First-principles data

Crystal; Case; Theory; Remark; Result
reaction Mo(CH2CHCH2)Cp(CO)2* → Mo(CH2CHCH2)Cp(CO)* + CO* on Mo(321) precovered with 6.6 CO per nm²; 1.67 nm² cell; harmonic transition-state theory on RPBE//rev-vdW-DF2; "an adsorbate's ring lies on the surface, and has nearly left its metal; the saddle has no imaginary mode on a rigid slab; the saddle is mainly another motion than the bond's breaking; may be too fast, as any rise to the separated fragments isn't counted"; "log10 of the forward rate constant in s⁻¹ (200 °C) 11.3; log10 of the forward rate constant in s⁻¹ (300 °C) 11.5; log10 of the forward rate constant in s⁻¹ (400 °C) 11.7"
low-density amorphous InGaZnO4 (4.75 g/cm³); "In atom (neighbours O at 2.05, 2.15 and 2.18 Å; nearest metal Zn at 2.98 Å; 2.11 Å from the defect) with the most spin in its sphere at an O vacancy holding one H (charge 0; as H on metal; the missing O was bonded to 2 In and 1 Zn; nearest metals In at 2.1 Å, Zn at 2.5 Å, In at 2.5 Å, Zn at 2.6 Å and Zn at 3.7 Å)"; r2SCAN meta-GGA; "not checked against measurements; a learned potential made the glass; this method's Ga and In couplings were 30 to 70% too small in two measured radicals; the isotropic part lacks core polarization; this form is never the stable one in HSE06"; "isotropic ¹¹⁵In hyperfine coupling 7469 MHz; principal ¹¹⁵In hyperfine value (smallest in size) 7371 MHz; principal ¹¹⁵In hyperfine value (middle in size) 7373 MHz; principal ¹¹⁵In hyperfine value (largest in size) 7664 MHz"
AlClI3* → AlClI2* + I* on Al/Cu-terminated θ-CuAl2(101); -; rev-vdW-DF2; -; "Al-I distance in the transition state (breaking bond) 2.74 Å; magnitude of the transition state's imaginary frequency (rigid slab) 68 cm-1; net Bader charge on the adsorbate in the transition state -0.65 e; zero-point correction to the forward barrier -0.01 eV"
interstitial O close to the interface of Al2O3 on the Ga-terminated (001) surface of GaAs; 1.4 Å into the amorphous Al2O3 from interface 2, the lower cation-terminated (001) face of GaAs against Al2O3, bonded to 1 Al + 1 O at charge 0, bonded to 1 Al + 1 Ga at charge -2; TASK; "one site in one model; shallow levels aren't counted"; stable charge across the gap of GaAs -2 e
amorphous mixed oxide of indium, gallium and zinc in the atomic proportions 3:2:1; O atom (bonded to 4 In at 2.20 to 2.23 Å), defect-free, quenched sample 8; r2SCAN with semicore states; "such values missed their lab check; a learned potential made the glass"; quadrupole coupling C_Q of ¹⁷O -1.95 MHz
trivalent Ge center back-bonded to two Ge atoms and one O atom near the Ge(001)/GeO2 interface; 0.9 Å into the Ge from interface 1, total charge 0, reaction: Ge• + HF → Ge-F + H; LC-ωPBE; "one path at one site in one model; a route with other bond changes is lower; the path isn't fully converged; more than one step, with one saddle converged; not checked against measurements"; energy of the transition state relative to the neutral dangling bond alone and HF in the gas 1.59 eV
aqueous cleavage of the Zn-O bond of Zn(OH)(H2O)2-OIn(OH)2(H2O) (a cluster model of an oxide of In, Ga, Zn or Sn, such as IGZO or ITO) by oxalic acid; 3 further explicit waters, etchant at 1 mol/L, a path on which the metal first binds the new group; ωB97M-V/C-PCM//B3LYP-D4; "this method missed its lab check; includes the metal's uptake of water; the metal may hold too few waters; forms with a further bridge, which can be much lower, were left out"; Gibbs energy of the product complex relative to the separated reactants (25 °C) -95.0 kJ/mol
porous methylated silica glass (SiCOH) containing two CH3 groups per three Si (modeled by Si27C18O45H54); reaction Si-CH3 + HBr → Si-Br + CH4 of one molecule with one Si-CH3 bond, at one 1.84 Å bond picked for a low transition state, with the attacked Si bonded to 3 O and 1 C, and the leaving C to 3 H and 1 Si at angles of 111°, 111° and 111° to the bond; r2SCAN+rVV10; "this method missed its lab check on reaction energies; the glass is a bond-switching model"; reaction energy (from the free gas and the empty glass, with the by-product removed to the gas, negative if favourable) -1.04 eV